First-principles data

r²SCAN+rVV10 run on Ba4Si2Te5Se3 in P1 finished: net spin moment = 0.0 μ_B/atom
r2SCAN run on CaHg3Sn in I4mm finished: net spin moment = 0.0 μ_B/atom
r2SCAN run on KErZnO3 in Cmcm (remark: 4f moments left out) finished: net spin moment = 0.0 μ_B/atom
r²SCANh run on Al₃Ga₂₈LuO₄₈ in P1 finished: net spin moment = 0.0 μ_B/atom
r2SCAN run on TiNi7 in P-6m2 finished: net spin moment = 0.3 μ_B/atom
r2SCAN run on NaSrFe4As4 in Cmmm finished: net spin moment = 0.0 μ_B/atom
r2SCAN run on PtCo₈ in I4/mmm finished: net spin moment = 1.7 μ_B/atom
r²SCAN+U+rVV10 run on Cu₆LuO₈ in Fm3̄m (remark: the magnetic order is undecided) finished: net spin moment = 0.1 μ_B/atom
r2SCAN run on Pd₁₂Mn₃Zr in P4/mmm (remark: the magnetic order is undecided) finished: net spin moment = 0.0 μ_B/atom
r2SCAN run on Pd₃NaB in P6/mmm finished: net spin moment = 0.0 μ_B/atom
r2SCAN run on Co₅Si in Pmmn finished: net spin moment = 1.4 μ_B/atom
r2SCAN run on Cu₂GeSeS₂ in Imm2 finished: net spin moment = 0.0 μ_B/atom